Calculated properties

low quartz (SiO2), nitrogen–copper defect pair (N(O)–Cu(i)), charge +1, spin 1/2, about C1 symmetry, nucleus: O with 2 Si at 1.63 to 1.64 Å, 2.64 Å from the atom with the most spin by r²SCAN on HSE06 geometries (remark: in a test radical the isotropic part was over 25% off the all-electron value) → isotropic ¹⁷O hyperfine coupling a -10.5 MHz, axial ¹⁷O hyperfine coupling b (A∥ = a + 2b) -2.71 MHz